First-principles data

r2SCAN molecular dynamics predicts that the recoil ejection of Mo from the surface of N-modified Mo(100) (1.3 N nm⁻² added to the bare surface) (Mo launched straight out along the surface normal, E$_{recoil}$ = 6.792 eV, 9×Mo-Mo + 1×Mo-N bonds, 0.60 Å under the highest atom, A = 0.79 nm², T = 0 K, one run) has a spin moment inside the atomic spheres of the molybdenum at 15.27 fs of 1.74 μB, a spin moment inside the atomic spheres of the molybdenum at 31.71 fs of 3.09 μB, a spin moment inside the atomic spheres of the molybdenum at 48.55 fs of 3.72 μB, a spin moment inside the atomic spheres of the molybdenum at 68.2 fs of 4.08 μB, a spin moment inside the atomic spheres of the molybdenum at 93.46 fs of 4.30 μB and a spin moment inside the atomic spheres of the molybdenum at 127.15 fs of 4.43 μB.